With r²SCAN+U, we obtain for a (010)-oriented InWO4 surface [Cmmm] (O-terminated, with InWO2 beneath) an outer atoms move out from slab middle (O) of 0.01 Å. With DFT-r2SCAN, we obtain for a (100)-oriented PtSnS surface [Pca21] (SnS-terminated, with Pt beneath) an outer atoms move out from slab middle (Sn) of -0.17 Å and an outer atoms move out from slab middle (S) of -0.04 Å. Calculations on the (001) surface of CaCrNiAs2 [I-4m2] (ending in half a plane of Ca over As) with DFT-r2SCAN yield an outer atoms move out from slab middle (Ca) of -0.60 Å. Calculations on a (0001)-oriented NiAs-type RhBi surface (terminated by half a layer of Rh, with Bi beneath) with DFT-r2SCAN yield an outer atoms move out from slab middle (Rh) of -0.21 Å. Calculations on the (110) surface of Na4CoO4 [P-1] (ending in Na over O) with r²SCAN+U yield an outer atoms move out from slab middle (Na) of -0.62 Å. Calculations on a (10-12)-oriented VS surface [P63/mmc] (S-terminated, with 2 V beneath) with DFT-r2SCAN yield an outer atoms move out from slab middle (S) of 0.00 Å. Calculations on a (001)-oriented SrV3O8 surface [C2/m] (terminated by half a layer of Sr, with O beneath) with r²SCAN+U yield an outer atoms move out from slab middle (Sr) of -0.39 Å. With DFT-r2SCAN, we obtain for a (001)-oriented CoPt surface [Pmma] (Pt-terminated, with Co beneath) an outer atoms move out from slab middle (Pt) of -0.04 Å. Calculations on a (01-12)-oriented ilmenite CdSnO3 surface [R-3] (O-terminated, with O and Cd beneath) with DFT-r2SCAN yield an outer atoms move out from slab middle (O) of 0.00 Å. Calculations on the (10-11) surface of V2GaC [P63/mmc] (ending in half a plane of C over Ga) with DFT-r2SCAN yield an outer atoms move out from slab middle (C) of -0.17 Å. Calculations on a (010)-oriented Ba8PdO2 surface [C2/m] (terminated by 2 Ba, with Ba4PdO2 beneath) with r²SCAN+rVV10 yield an outer atoms move out from slab middle (Ba) of 0.04 Å. Calculations on the (011) surface of RuP [Pnma] (ending in P over Ru) with DFT-r2SCAN yield an outer atoms move out from slab middle (P) of -0.16 Å.